HSE06 predicts that CV$_2$ in P$\bar{3}$m1 (strained +1.8% in shear between [0001] and [1$\bar{1}$00]) has a mean density of states in a window of roughly ±0.2 eV centred on E$_F$ of 0.291 states/eV per atom, a mean Fermi velocity ⟨v$_F$⟩ of 2.846 10⁵ m/s, a strain energy of 0.325 meV atom⁻¹ and a τ of 0.716 GPa.